Calculated properties

AlN(0001), with NH2 on three in four of the top Al atoms and NH3 on the rest, reaction N-H* + Mo(NMe2)4 → N-Mo(NMe2)3* + HNMe2 (Mo(NMe2)4 = tetrakis(dimethylamido)molybdenum), 1.00 nm² cell by rev-vdW-DF2//r2SCAN+rVV10 (remark: not checked against measurements; a structure isn't fully relaxed; the polar slab has an unscreened field) => reaction energy (from the separated reactants to the separated products) -0.05 eV
CpH adsorbed on bare Cu(111), molecular adsorption, coverage 1.14 nm⁻² by r2SCAN+rVV10 (remark: this method missed its lab check) => adsorption energy (negative if bound) -0.93 eV
Si–N bond cleavage in SiF3-NH2 (silicon nitride cluster model) via acid hydrolysis with aqueous H3O⁺, 3 additional explicit H₂O, etchant at 1 mol L⁻¹, associative reaction path by ωB97M-V/C-PCM//B3LYP-D4 (remark: this method missed its lab check; in ωB97M-V/SMD it lies below a neighboring minimum, so is no barrier from that side; probably too high, as the hydronium must stay beside the bond) => Gibbs energy of the second transition state relative to the separated reactants (H transfer, 25 °C) 38.5 kJ/mol
imidazole adsorbed on amorphous HfO2 with 6.7 OH per nm², molecular adsorption, coverage 0.84 nm⁻² by r2SCAN+rVV10 (remark: one small patch, and a learned potential made the glass) => net Bader charge on the adsorbate 0.05 e, vacuum level shift on adsorption -0.32 eV
bare Ir(111) surface, S atom (in F3S; bonded to 3 F, and to Ir of the surface) of reacted SF6 (split into F3S (on Ir) and 3 × F (on Ir)), adsorbed at an areal density of 0.98/nm² by RPBE ΔSCF on r2SCAN+rVV10 geometries (remark: not checked against measurements; other products may be lower) => core-level S 2p3/2 binding-energy shift (relative to S bonded to 6 F in gaseous SF6, after adding the adsorbate-free surface's work function) -6.35 eV
non-crystalline In–Ga–Zn oxide with [In]:[Ga]:[Zn] = 3:1:1, O atom (neighbours Ga at 1.88 Å (which has 4 O), In at 2.13 Å (5 O), In at 2.20 Å (5 O), In at 2.59 Å (4 O); 2.74 Å from the defect) at an O vacancy (charge 0; the missing O was bonded to 2 In and 1 Zn; nearest metals In at 2.0 Å, Zn at 2.1 Å, In at 2.6 Å, In at 2.7 Å and Ga at 3.4 Å) by LAK with a full core hole on r2SCAN geometries (remark: such values missed their lab check; a learned potential made the glass; it may ionize in a larger cell) => shift of the onset of the O K-edge absorption (relative to the same atom without the defect) -0.55 eV, shift of the centroid of the O K-edge absorption (relative to the same atom without the defect) -0.30 eV
anatase TiO2 (I41/amd), N on O's site next to N on O's site, charge +2 by r2SCAN => Bader charge of Ti (mean over 2 atoms 2.0 Å from the defect's centre) 2.20 e, Bader charge of O (mean over 4 atoms 2.7 Å from the defect's centre) -1.17 e, Bader charge of O (mean over 2 atoms 3.0 Å from the defect's centre) -1.17 e, Bader charge of Ti (mean over 2 atoms 3.3 Å from the defect's centre) 2.28 e, Bader charge of O (mean over 2 atoms 3.5 Å from the defect's centre) -1.16 e, Bader charge of O (mean over 4 atoms 3.7 Å from the defect's centre) -1.17 e
Si(100)-(2×1), with one H on each dimer atom, etch step (*Ge)2(*GeH)SiH + HCl(g) → (*Ge)(*GeH)SiHCl + *GeH (HCl breaking the Si-Ge back bond; Ge in place of three of the site's Si neighbours), 1.18 nm² cell by transition-state theory on HSE06-D3(BJ)//r2SCAN+rVV10 (remark: r2SCAN+rVV10 missed its lab check on barriers; a lower path may exist; other bonds change too) => log10 of the rate of crossing the barrier in s⁻¹ (from the gas at 1 Torr, per free site, 25 °C) -18.0, log10 of the rate of crossing the barrier in s⁻¹ (from the gas at 1 Torr, per free site, 250 °C) -9.0, log10 of the rate of crossing the barrier in s⁻¹ (from the gas at 1 Torr, per free site, 600 °C) -4.2, log10 of the rate constant of crossing the barrier in s⁻¹ (from the adsorbed state, 25 °C) -12.2, log10 of the rate constant of crossing the barrier in s⁻¹ (from the adsorbed state, 250 °C) -2.0